Computed values

Calculations on PdPt$_{3}$Te$_{5}$Se$_{3}$ (R3) with DFT (r2SCAN) yield a heat of formation of -0.25 eV per atom.